First-principles data

According to PBEsol, LaPt4CuGa2 [R-3m, #166] has a theoretical band-gap energy of 0.00 eV.
At the PBEsol level, a SrPt2Zn4(001) slab [P4_2/mnm, #136] (10.3-Å-thick slab) shows a theoretical band-gap energy of 0.00 eV.
According to HISS+SOC, the (010) surface of PtPdTe2Se2 [Pc] (6.5 Å film) has a theoretical band-gap energy of 1.12 eV.
When bulk ZnSe0.5Te0.5 (alloy, F-43m) is measured, the band gap is 2.12 eV. At the HSE06 level, the (010) surface of Zn2SeTe [Cm] (8.3 Å film) shows a theoretical band-gap energy of 2.74 eV.